DFT results

AlBP2 [R3m], -0.8% uniaxial strain along [0001] | PBEsol on HSE06 bands+SOC | mean transverse electron mobility (⊥ to the loading axis, 300 K): 435.1 cm²/(V s)